formula & symmetry & theory & calculated minimum direct band gap [eV] \\
\hline
SnKRbO$_3$ & C2/c & DFT-HSE06 & 3.84 \\